compound & case & functional & remark & shortest C(adsorbate)-Ru(surface) bond length [angstrom] & largest Δr(C–F) upon adsorption [angstrom] \\
\hline
CF adsorbed on Ru(0001), with a quarter layer of O in hcp hollows (2×2) & coverage 0.99 per nm², intact & r2SCAN+rVV10 & at best metastable, as a reacted form is lower in r2SCAN+rVV10 & 2.00 & 0.044 \\